Calculated properties

r²SCAN shifted to the HSE06 gap run on CsPtH2F8 in P-1 finished: theoretical E_onset − E_g = 0.81 eV, direct optical absorption onset E_onset at 10 μm⁻¹ = 2.61 eV, optical absorption coefficient for vertical transitions at a wavelength of 589 nm = 0.25 per μm, theoretical maximum power conversion efficiency of a 0.5 μm thick solar cell from direct absorption = 4.7 %
r²SCAN+rVV10 shifted to the HSE06 gap run on SmYGeI2 in P3m1 (remark: 4f levels left out) finished: theoretical E_onset − E_g = 0.40 eV, direct optical absorption onset E_onset at 10 μm⁻¹ = 0.93 eV, optical absorption coefficient for vertical transitions at a wavelength of 589 nm = 28 per μm, theoretical maximum power conversion efficiency of a 0.5 μm thick solar cell from direct absorption = 9.9 %
r²SCAN shifted to the HSE06 gap run on AgB2O4 in I-42d finished: theoretical E_onset − E_g = 0.07 eV, direct optical absorption onset E_onset at 10 μm⁻¹ = 2.29 eV, optical absorption coefficient for vertical transitions at a wavelength of 589 nm = 1.6 per μm, theoretical maximum power conversion efficiency of a 0.5 μm thick solar cell from direct absorption = 20.5 %
r²SCAN+U shifted to the HSE06 gap run on Ni3Ti2Te3O16 in Cm finished: theoretical E_onset − E_g = 1.10 eV, direct optical absorption onset E_onset at 10 μm⁻¹ = 4.62 eV, optical absorption coefficient for vertical transitions at a wavelength of 589 nm = 0.0065 per μm, theoretical maximum power conversion efficiency of a 0.5 μm thick solar cell from direct absorption = 5.2 %
r²SCAN+rVV10 shifted to the HSE06 gap run on Ag2OsCl4F2 in C2/m finished: theoretical E_onset − E_g = 0.27 eV, direct optical absorption onset E_onset at 10 μm⁻¹ = 2.90 eV, optical absorption coefficient for vertical transitions at a wavelength of 589 nm = 0.00 per μm, theoretical maximum power conversion efficiency of a 0.5 μm thick solar cell from direct absorption = 7.8 %
r²SCAN+U shifted to the HSE06 gap run on orthorhombic YTiO3 finished: theoretical E_onset − E_g = 0.22 eV, direct optical absorption onset E_onset at 10 μm⁻¹ = 2.54 eV, optical absorption coefficient for vertical transitions at a wavelength of 589 nm = 0.00 per μm, theoretical maximum power conversion efficiency of a 0.5 μm thick solar cell from direct absorption = 13.0 %
r²SCAN shifted to the HSE06 gap run on Ca2CuO3 in Immm finished: theoretical E_onset − E_g = 0.38 eV, direct optical absorption onset E_onset at 10 μm⁻¹ = 3.68 eV, optical absorption coefficient for vertical transitions at a wavelength of 589 nm = 0.00 per μm, theoretical maximum power conversion efficiency of a 0.5 μm thick solar cell from direct absorption = 0.6 %
r²SCAN+rVV10 shifted to the HSE06 gap run on RbNdMnTe3 in Cmcm (remark: 4f levels left out) finished: theoretical E_onset − E_g = 0.25 eV, direct optical absorption onset E_onset at 10 μm⁻¹ = 2.54 eV, optical absorption coefficient for vertical transitions at a wavelength of 589 nm = 0.00 per μm, theoretical maximum power conversion efficiency of a 0.5 μm thick solar cell from direct absorption = 14.0 %
r²SCAN shifted to the HSE06 gap run on TlRuF6 in R-3m finished: theoretical E_onset − E_g = 0.17 eV, direct optical absorption onset E_onset at 10 μm⁻¹ = 3.03 eV, optical absorption coefficient for vertical transitions at a wavelength of 589 nm = 0.00 per μm, theoretical maximum power conversion efficiency of a 0.5 μm thick solar cell from direct absorption = 6.6 %
r²SCAN shifted to the HSE06 gap run on Ag2S in P4/nmm finished: theoretical E_onset − E_g = 1.16 eV, direct optical absorption onset E_onset at 10 μm⁻¹ = 2.57 eV, optical absorption coefficient for vertical transitions at a wavelength of 589 nm = 0.00 per μm, theoretical maximum power conversion efficiency of a 0.5 μm thick solar cell from direct absorption = 6.4 %
r²SCAN shifted to the HSE06 gap run on Ca2MnN3 in P-1 finished: theoretical E_onset − E_g = 0.00 eV, direct optical absorption onset E_onset at 10 μm⁻¹ = 2.02 eV, optical absorption coefficient for vertical transitions at a wavelength of 589 nm = 15 per μm, theoretical maximum power conversion efficiency of a 0.5 μm thick solar cell from direct absorption = 29.2 %
r²SCAN+U shifted to the HSE06 gap run on Li2Mo(PO4)2 in Cc finished: theoretical E_onset − E_g = 0.07 eV, direct optical absorption onset E_onset at 10 μm⁻¹ = 3.77 eV, optical absorption coefficient for vertical transitions at a wavelength of 589 nm = 1.6 per μm, theoretical maximum power conversion efficiency of a 0.5 μm thick solar cell from direct absorption = 15.6 %
r²SCAN+U shifted to the HSE06 gap run on WO(AsO4) in C2/c finished: theoretical E_onset − E_g = 0.34 eV, direct optical absorption onset E_onset at 10 μm⁻¹ = 3.83 eV, optical absorption coefficient for vertical transitions at a wavelength of 589 nm = 1.5 per μm, theoretical maximum power conversion efficiency of a 0.5 μm thick solar cell from direct absorption = 19.0 %
r²SCAN shifted to the HSE06 gap run on Ba5Ru2O9(O2) in C2/c finished: theoretical E_onset − E_g = 0.06 eV, direct optical absorption onset E_onset at 10 μm⁻¹ = 2.92 eV, optical absorption coefficient for vertical transitions at a wavelength of 589 nm = 0.00 per μm, theoretical maximum power conversion efficiency of a 0.5 μm thick solar cell from direct absorption = 7.6 %
r²SCAN+rVV10 shifted to the HSE06 gap run on In3PS3 in Pmn21 finished: theoretical E_onset − E_g = 0.38 eV, direct optical absorption onset E_onset at 10 μm⁻¹ = 3.35 eV, optical absorption coefficient for vertical transitions at a wavelength of 589 nm = 0.84 per μm, theoretical maximum power conversion efficiency of a 0.5 μm thick solar cell from direct absorption = 17.8 %
r²SCAN shifted to the HSE06 gap + SOC run on Cs2AtBr7 in I4/mmm finished: theoretical E_onset − E_g = 0.11 eV, direct optical absorption onset E_onset at 10 μm⁻¹ = 2.20 eV, optical absorption coefficient for vertical transitions at a wavelength of 589 nm = 4.4 per μm, theoretical maximum power conversion efficiency of a 0.5 μm thick solar cell from direct absorption = 20.0 %
r²SCAN shifted to the HSE06 gap run on Cu4P3Se4 in P-1 finished: theoretical E_onset − E_g = 0.29 eV, direct optical absorption onset E_onset at 10 μm⁻¹ = 2.40 eV, optical absorption coefficient for vertical transitions at a wavelength of 589 nm = 3.9 per μm, theoretical maximum power conversion efficiency of a 0.5 μm thick solar cell from direct absorption = 19.5 %
r²SCAN shifted to the HSE06 gap run on CeClF3 in C2/m finished: theoretical E_onset − E_g = 0.13 eV, direct optical absorption onset E_onset at 10 μm⁻¹ = 2.79 eV, optical absorption coefficient for vertical transitions at a wavelength of 589 nm = 0.00 per μm, theoretical maximum power conversion efficiency of a 0.5 μm thick solar cell from direct absorption = 11.0 %
r²SCAN shifted to the HSE06 gap run on chalcopyrite CuGaSe2 finished: theoretical E_onset − E_g = 0.09 eV, direct optical absorption onset E_onset at 10 μm⁻¹ = 2.53 eV, optical absorption coefficient for vertical transitions at a wavelength of 589 nm = 6.1 per μm, theoretical maximum power conversion efficiency of a 0.5 μm thick solar cell from direct absorption = 30.7 %
r²SCAN+U shifted to the HSE06 gap run on CaNiPdO4 in Imma finished: theoretical E_onset − E_g = 0.64 eV, direct optical absorption onset E_onset at 10 μm⁻¹ = 3.37 eV, optical absorption coefficient for vertical transitions at a wavelength of 589 nm = 0.30 per μm, theoretical maximum power conversion efficiency of a 0.5 μm thick solar cell from direct absorption = 10.8 %
r²SCAN+rVV10 shifted to the HSE06 gap run on AgCdBr4 in P2/m finished: theoretical E_onset − E_g = 0.15 eV, direct optical absorption onset E_onset at 10 μm⁻¹ = 1.13 eV, optical absorption coefficient for vertical transitions at a wavelength of 589 nm = 24 per μm, theoretical maximum power conversion efficiency of a 0.5 μm thick solar cell from direct absorption = 26.4 %
r²SCAN shifted to the HSE06 gap + SOC run on TlAgI2 in I4/mcm finished: theoretical E_onset − E_g = 0.43 eV, direct optical absorption onset E_onset at 10 μm⁻¹ = 3.04 eV, optical absorption coefficient for vertical transitions at a wavelength of 589 nm = 0.93 per μm, theoretical maximum power conversion efficiency of a 0.5 μm thick solar cell from direct absorption = 17.3 %
r²SCAN+U shifted to the HSE06 gap run on NaNi2NpO6 in R3 finished: theoretical E_onset − E_g = 0.03 eV, direct optical absorption onset E_onset at 10 μm⁻¹ = 3.30 eV, optical absorption coefficient for vertical transitions at a wavelength of 589 nm = 0.00 per μm, theoretical maximum power conversion efficiency of a 0.5 μm thick solar cell from direct absorption = 9.9 %
r²SCAN+rVV10 shifted to the HSE06 gap run on AuGaTe2 in P1 finished: theoretical E_onset − E_g = 0.62 eV, direct optical absorption onset E_onset at 10 μm⁻¹ = 2.03 eV, optical absorption coefficient for vertical transitions at a wavelength of 589 nm = 14 per μm, theoretical maximum power conversion efficiency of a 0.5 μm thick solar cell from direct absorption = 15.2 %